[rev-vdW-DF2//r2SCAN+rVV10] (2×1)-reconstructed Si(100) surface with each dimer atom capped by a single F, etch step (*Si)2(*SiF)SiF + H2O(g) → (*Si)2SiF(OH) + *SiHF (H2O breaking the Si-Si dimer bond), cell area 1.18 nm² (remark: not checked against measurements): adsorption energy ΔE_ads of the unreacted species (more negative = more strongly bound) = -0.45 eV, E_rxn (product minus isolated reactants) = -1.16 eV